## I-precovered Ru(0001) (5.9 I per nm²) with adsorbed RuO3, supercell area of 1.02 nm²
RPBE//rev-vdW-DF2 results
remark: the same calculation in rev-vdW-DF2 missed its lab check on clean surfaces
adsorption energy (negative if bound): -1.19 eV
change in adsorption energy from the clean surface (positive if weaker): 2.37 eV

## Al(N(CH3)2)(C2H5)2 adsorbed at the Al/Sc-terminated (111) face of Al3Sc
optB88-vdW//rev-vdW-DF2 results
remark: the same calculation in rev-vdW-DF2 missed its lab check
adsorption energy (negative if bound): -1.94 eV
formation energy (against Al(s), CH4(g), NH3(g) and H2(g)): 2.27 eV

## H2O adsorbate on a bare m-ZrO2(001) slab, undissociated, 0.93 molecules/nm²
rev-vdW-DF2//r²SCAN+rVV10 results
remark: the surface is metastable, as it has a lower form; at best metastable, as a reacted form is lower in r2SCAN+rVV10
adsorption energy (negative if bound): -1.34 eV

## cyclo[CH2CH2CH2CH2CH2CH2] on the Si termination of tetragonal MoSi2(112)
RPBE//rev-vdW-DF2 results
remark: the same calculation in rev-vdW-DF2 missed its lab check
adsorption energy (negative if bound): 0.24 eV
formation energy (against CH4(g) and H2(g)): 4.95 eV

## Si2Cl6 adsorbed on Si-terminated NiSi2(111)
rev-vdW-DF2 results
remark: this method missed its lab check
adsorption energy (negative if bound): -0.49 eV
formation energy (against HCl(g), SiH4(g) and H2(g)): -5.24 eV

## NH2 adsorbed on bare rutile TiO2(110), coverage 0.87 per nm², intact
rev-vdW-DF2//r²SCAN+rVV10 results
remark: not checked against measurements; depends on the slab's thickness
adsorption energy (negative if bound): -1.17 eV

## POF3* on Rh(111)
rev-vdW-DF2 results
remark: this method missed its lab check; some starts fell apart, so it may be short-lived
adsorption energy (negative if bound): -0.49 eV
formation energy (against H2O(g), PH3(g), HF(g) and H2(g)): -2.23 eV

## SiMe3(NHSiMe3) adsorbed on a free monolayer of h-BN, coverage 0.74 per nm², intact
r²SCAN+rVV10 results
remark: not checked against measurements
adsorption energy (negative if bound): -0.50 eV